Computed values

We ran MACE-MPA-0 (machine-learned potential) on ordered Ga₁.₅Al₀.₅O₃ in R3 (+2% biaxial strain in the (0001) plane) and found that its strain energy is 10.62 meV atom⁻¹ and its mean in-plane stress σ_∥ (positive = tensile) is 8.568 GPa.
When Ba2ZrSnO6 in Fm-3m is calculated with PBEsol (remark: without LO-TO splitting), the highest Γ-point phonon frequency is 772 cm-1.